First-principles data

compound  space group  case  functional  result
Sc5IrNi4  P4/mmm  (101) surface, 9.2 Å film  r²SCAN  density of states within about 0.2 eV of the Fermi energy 0.686 states/eV per atom
monoclinic intermetallic FePd₆Zn₅  C2/m  (100)-oriented surface, 6.5 Å thick  PBEsol+SOC  net magnetic moment μ 0.30 μB/atom
tetragonal cesium potassium sulfide (CsKS)  P4/nmm  (100)-oriented surface, 7.6 Å thick  LDA  ionization potential 3.10 eV
tetragonal Be₂SSe  I4̄2d  -  HSE06  calculated largest energy gap near the Fermi level 3.714 eV; calculated E_gap (HOMO-LUMO) 3.714 eV